[PBEsol] monoclinic KAgZn3S3O (Cm): heat of formation = -0.79 eV atom⁻¹
[r2SCAN+D3(BJ)-ATM] hexagonal SrMgOTe (P6_3mc): wavenumber of the lowest-lying optical phonon at the Brillouin zone centre (negative if imaginary) = 55.57 cm-1, mean high-frequency relative permittivity = 4.444, long-wavelength index of refraction (isotropic average) = 2.108, birefringence n∥ − n⊥ relative to the optic axis = -0.135
[LDA] tetragonal Y2Ti2GeSi (P4mm): calculated electronic band gap = 0.00 eV
[PBEsol+D3(BJ)+SOC] rhombohedral NaYSSe (R3m): calculated direct band gap = 2.571 eV